Calculated properties

| formula | symmetry | case | method | lattice thermal conductivity κ$_{L}$ of an individual 100 nm crystallite along the a axis [W/m·K] | intragranular κ$_{lat}$ along the b axis (grain size 100 nm) [W/m·K] | κ$_{L}$ along c in a single 100 nm grain [W/m·K] |
|---|---|---|---|---|---|---|
| WMn$_{3}$O$_{6}$ | #146 | 300 K | r2SCAN+U | 2.6 | 2.6 | 2.3 |